When In2Si2O7 [C2/m, No. 12] (temperature: 300) is calculated with Boltzmann equation in the hybrid HSE06, the mean phonon thermal conductivity at 300 K from Boltzmann transport with the HSE06 hybrid functional is 8.94 W m⁻¹ K⁻¹, the lattice thermal conductivity along the least conductive direction at 300 K (BTE, HSE06) is 7.95 W m⁻¹ K⁻¹, the max/min LTC anisotropy at 300 K (DFT-HSE06 + BTE) is 1.33, the average phonon broadening relative to mode frequency at 300 K from the BTE with the HSE06 hybrid functional is 1.65 % and the fractional contribution of the wave-like channel to κph at T = 300 K (BTE, HSE06 force constants) is 2.93 %.

We ran Boltzmann equation in the hybrid HSE06 on rutile SnO2 [P42/mnm] (temperature: 300) and found that its mean phonon thermal conductivity at 300 K from Boltzmann transport with the HSE06 hybrid functional is 46.87 W m⁻¹ K⁻¹, its lattice thermal conductivity along the least conductive direction at 300 K (BTE, HSE06) is 39.69 W m⁻¹ K⁻¹, its max/min LTC anisotropy at 300 K (DFT-HSE06 + BTE) is 1.54, its average phonon broadening relative to mode frequency at 300 K from the BTE with the HSE06 hybrid functional is 0.69 % and its fractional contribution of the wave-like channel to κph at T = 300 K (BTE, HSE06 force constants) is 0.36 %. Experiment gives SnO2 (P42/mnm) a thermal conductivity of 30.3 W/(m K) (ceramic, 311 K, 98% SnO2, bulk density 6.62 g/cm3).

When Sr2FeAlO6 [Fm-3m, No. 225] (temperature: 300) is calculated with Boltzmann equation in the hybrid HSE06 (remark: without scattering by spins), the mean phonon thermal conductivity at 300 K from Boltzmann transport with the HSE06 hybrid functional is 8.91 W m⁻¹ K⁻¹, the κL along the lowest-κL direction (HSE06, 300 K) is 8.91 W m⁻¹ K⁻¹ and the HSE06 anisotropy ratio (max/min) of the lattice thermal conductivity at 300 K is 1.

We ran Boltzmann equation in the hybrid HSE06+D3 on ZrGeTe4 [Cmc21, No. 36] (temperature: 300) and found that its mean phonon thermal conductivity at 300 K from Boltzmann transport with the HSE06 hybrid functional is 3.99 W m⁻¹ K⁻¹, its lattice thermal conductivity along the least conductive direction at 300 K (BTE, HSE06) is 1.76 W m⁻¹ K⁻¹, its max/min LTC anisotropy at 300 K (DFT-HSE06 + BTE) is 3.98, its average phonon broadening relative to mode frequency at 300 K from the BTE with the HSE06 hybrid functional is 1.10 % and its fractional contribution of the wave-like channel to κph at T = 300 K (BTE, HSE06 force constants) is 2.00 %.

When Ag2ZnSiO4 [Pc, No. 7] (temperature: 300) is calculated with Boltzmann equation in the hybrid HSE06, the mean phonon thermal conductivity at 300 K from Boltzmann transport with the HSE06 hybrid functional is 0.98 W m⁻¹ K⁻¹, the lattice thermal conductivity along the least conductive direction at 300 K (BTE, HSE06) is 0.88 W m⁻¹ K⁻¹, the max/min LTC anisotropy at 300 K (DFT-HSE06 + BTE) is 1.20, the average phonon broadening relative to mode frequency at 300 K from the BTE with the HSE06 hybrid functional is 7.00 % and the fractional contribution of the wave-like channel to κph at T = 300 K (BTE, HSE06 force constants) is 29.00 %.

When CuPdSbS3 [P212121] (temperature: 300) is calculated with Boltzmann equation in the hybrid HSE06, the mean phonon thermal conductivity at 300 K from Boltzmann transport with the HSE06 hybrid functional is 3.09 W m⁻¹ K⁻¹, the lattice thermal conductivity along the least conductive direction at 300 K (BTE, HSE06) is 2.41 W m⁻¹ K⁻¹, the max/min LTC anisotropy at 300 K (DFT-HSE06 + BTE) is 1.81, the average phonon broadening relative to mode frequency at 300 K from the BTE with the HSE06 hybrid functional is 1.75 % and the fractional contribution of the wave-like channel to κph at T = 300 K (BTE, HSE06 force constants) is 4.39 %.

We ran Boltzmann equation in the hybrid HSE06 on Ba3Ir2O9 [R-3c] (temperature: 300) (remark: without scattering by spins) and found that its mean phonon thermal conductivity at 300 K from Boltzmann transport with the HSE06 hybrid functional is 0.984 W m⁻¹ K⁻¹, its lattice thermal conductivity along the least conductive direction at 300 K (BTE, HSE06) is 0.96 W m⁻¹ K⁻¹ and its max/min LTC anisotropy at 300 K (DFT-HSE06 + BTE) is 1.08.

When Ba2La2MgTi3O12 [P1, No. 1] (temperature: 300) is calculated with Boltzmann equation in the hybrid HSE06, the mean phonon thermal conductivity at 300 K from Boltzmann transport with the HSE06 hybrid functional is 1.66 W m⁻¹ K⁻¹, the lattice thermal conductivity along the least conductive direction at 300 K (BTE, HSE06) is 1.53 W m⁻¹ K⁻¹, the max/min LTC anisotropy at 300 K (DFT-HSE06 + BTE) is 1.21, the average phonon broadening relative to mode frequency at 300 K from the BTE with the HSE06 hybrid functional is 6.16 % and the fractional contribution of the wave-like channel to κph at T = 300 K (BTE, HSE06 force constants) is 50.36 %.

We ran Boltzmann equation in the hybrid HSE06 on BaSiN2 [Cmce] (temperature: 300) and found that its mean phonon thermal conductivity at 300 K from Boltzmann transport with the HSE06 hybrid functional is 6.79 W m⁻¹ K⁻¹, its lattice thermal conductivity along the least conductive direction at 300 K (BTE, HSE06) is 3.15 W m⁻¹ K⁻¹, its max/min LTC anisotropy at 300 K (DFT-HSE06 + BTE) is 2.78, its average phonon broadening relative to mode frequency at 300 K from the BTE with the HSE06 hybrid functional is 1.40 % and its fractional contribution of the wave-like channel to κph at T = 300 K (BTE, HSE06 force constants) is 4.00 %.

We ran Boltzmann equation in the hybrid HSE06 on zinc-blende HgTe (temperature: 300) (remark: without scattering by electrons) and found that its mean phonon thermal conductivity at 300 K from Boltzmann transport with the HSE06 hybrid functional is 2.37 W m⁻¹ K⁻¹, its lattice thermal conductivity along the least conductive direction at 300 K (BTE, HSE06) is 2.37 W m⁻¹ K⁻¹ and its max/min LTC anisotropy at 300 K (DFT-HSE06 + BTE) is 1.00. As measured, HgTe (F-43m) has a thermal conductivity of 0.02 W/(cm K).

We ran Boltzmann equation in the hybrid HSE06 on Ca2Sn [Pnma, No. 62] (temperature: 300) and found that its mean phonon thermal conductivity at 300 K from Boltzmann transport with the HSE06 hybrid functional is 1.39 W m⁻¹ K⁻¹, its lattice thermal conductivity along the least conductive direction at 300 K (BTE, HSE06) is 1.24 W m⁻¹ K⁻¹, its max/min LTC anisotropy at 300 K (DFT-HSE06 + BTE) is 1.27, its average phonon broadening relative to mode frequency at 300 K from the BTE with the HSE06 hybrid functional is 2.23 % and its fractional contribution of the wave-like channel to κph at T = 300 K (BTE, HSE06 force constants) is 8.80 %.

When beta-Ca2SiO4 [P21/c] (temperature: 300) is calculated with Boltzmann equation in the hybrid HSE06, the mean phonon thermal conductivity at 300 K from Boltzmann transport with the HSE06 hybrid functional is 2.44 W m⁻¹ K⁻¹, the lattice thermal conductivity along the least conductive direction at 300 K (BTE, HSE06) is 2.18 W m⁻¹ K⁻¹, the max/min LTC anisotropy at 300 K (DFT-HSE06 + BTE) is 1.30, the average phonon broadening relative to mode frequency at 300 K from the BTE with the HSE06 hybrid functional is 3.25 % and the fractional contribution of the wave-like channel to κph at T = 300 K (BTE, HSE06 force constants) is 28.69 %.

We ran Boltzmann equation in the hybrid HSE06 on perovskite ScVO3 (temperature: 300) (remark: without scattering by spins) and found that its mean phonon thermal conductivity at 300 K from Boltzmann transport with the HSE06 hybrid functional is 4.50 W m⁻¹ K⁻¹, its lattice thermal conductivity along the least conductive direction at 300 K (BTE, HSE06) is 4.12 W m⁻¹ K⁻¹ and its max/min LTC anisotropy at 300 K (DFT-HSE06 + BTE) is 1.24.

When ZnBe3Te4 [I-42m, No. 121] (temperature: 300) is calculated with Boltzmann equation in the hybrid HSE06, the mean phonon thermal conductivity at 300 K from Boltzmann transport with the HSE06 hybrid functional is 22.83 W m⁻¹ K⁻¹, the κL along the lowest-κL direction (HSE06, 300 K) is 21.43 W m⁻¹ K⁻¹, the max/min LTC anisotropy at 300 K (DFT-HSE06 + BTE) is 1.10, the average phonon broadening relative to mode frequency at 300 K from the BTE with the HSE06 hybrid functional is 0.41 % and the fractional contribution of the wave-like channel to κph at T = 300 K (BTE, HSE06 force constants) is 0.36 %.

When MgNi2F6 [P42/mnm, No. 136] (temperature: 300) is calculated with Boltzmann equation in the hybrid HSE06 (remark: without scattering by spins), the mean phonon thermal conductivity at 300 K from Boltzmann transport with the HSE06 hybrid functional is 12.85 W m⁻¹ K⁻¹, the lattice thermal conductivity along the least conductive direction at 300 K (BTE, HSE06) is 11.47 W m⁻¹ K⁻¹ and the max/min LTC anisotropy at 300 K (DFT-HSE06 + BTE) is 1.36.

We ran Boltzmann equation in the hybrid HSE06 on MgHgZn2O4 [I-42m, No. 121] (temperature: 300) and found that its mean phonon thermal conductivity at 300 K from Boltzmann transport with the HSE06 hybrid functional is 6.08 W m⁻¹ K⁻¹, its lattice thermal conductivity along the least conductive direction at 300 K (BTE, HSE06) is 4.66 W m⁻¹ K⁻¹, its max/min LTC anisotropy at 300 K (DFT-HSE06 + BTE) is 1.46, its average phonon broadening relative to mode frequency at 300 K from the BTE with the HSE06 hybrid functional is 1.90 % and its fractional contribution of the wave-like channel to κph at T = 300 K (BTE, HSE06 force constants) is 3.00 %.